Simulation summary

crystal & case & theory & result \\
\hline
aqueous [Ge(HO2)2(OH)2(H2O)] & trigonal bipyramidal, singlet, ligand bound by 2 O, protonated at O ×2; ligand, in any protonation state: peroxide & ωB97M-V/SMD//B3LYP-D4 with no outer waters & IAO charge on Ge 1.73 e; IAO fragment charge averaged over the HO$_2$ ligands -0.51 e; IAO fragment charge of coordinated H2O 0.18 e; average IAO charge per hydroxide ligand -0.45 e; net atomic charge of the most positive H from IAO population analysis 0.445 e \\
[Ge(HO$_2$)(OH)$_5$]2- in aqueous media & octahedral, singlet, ligand bound by 1 O, protonated at O; ligand, in any protonation state: peroxide & ωB97M-V/SMD//B3LYP-D4 with no outer waters & IAO charge on Ge 1.63 e; intrinsic atomic orbital (IAO) charge of the HO$_2$ ligand -0.75 e; average IAO charge per hydroxide ligand -0.58 e; net atomic charge of the most positive H from IAO population analysis 0.377 e \\
[GeCl$_2$(OH)$_2$(H$_2$O)](aq) & trigonal-bipyramidal geometry, singlet state & ωB97M-V/SMD//B3LYP-D4 with no outer waters & IAO charge on Ge 1.44 e; IAO charge per coordinated Cl (avg.) -0.39 e; IAO fragment charge of coordinated H2O 0.21 e; average IAO charge per hydroxide ligand -0.44 e; net atomic charge of the most positive H from IAO population analysis 0.445 e \\
[Ge(C$_6$H$_4$O$_2$)(OH)$_4$]2- in aqueous media & octahedral, singlet, ligand bound by 2 phenolic O; ligand, in any protonation state: catecholate & ωB97M-V/SMD//B3LYP-D4 with no outer waters & IAO charge on Ge 1.64 e; intrinsic atomic orbital charge on the catecholate ligand -1.30 e; average IAO charge per hydroxide ligand -0.58 e; net atomic charge of the most positive H from IAO population analysis 0.378 e \\
[Ge(H$_2$SiO$_4$)(OH)$_4$]2- in aqueous media & trigonal bipyramidal, singlet, ligand bound by 1 O, protonated at O ×2; ligand, in any protonation state: silicate & ωB97M-V/SMD//B3LYP-D4 with no outer waters & IAO charge on Ge 1.69 e; intrinsic atomic orbital (IAO) charge of the H$_2$SiO$_4$ ligand -1.54 e; average IAO charge per hydroxide ligand -0.54 e; net atomic charge of the most positive H from IAO population analysis 0.407 e \\
[Ge(C$_2$H$_3$O$_2$)(OH)$_4$]⁻ anion in water & trigonal bipyramidal, singlet, ligand bound by 1 carboxyl O; ligand, in any protonation state: acetate & ωB97M-V/SMD//B3LYP-D4 with no outer waters & IAO charge on Ge 1.71 e; intrinsic atomic orbital charge on the acetate ligand -0.65 e; average IAO charge per hydroxide ligand -0.52 e; net atomic charge of the most positive H from IAO population analysis 0.402 e \\
aqueous [Ge(OH)5]⁻ & trigonal bipyramidal, singlet & ωB97M-V/SMD//B3LYP-D4 with no outer waters & IAO charge on Ge 1.70 e; average IAO charge per hydroxide ligand -0.54 e; net atomic charge of the most positive H from IAO population analysis 0.395 e \\